r2SCAN predicts that Sc3PtAl3Si2 (space group No. 189) has a shear modulus of 80 GPa and a Young's modulus E of 197 GPa.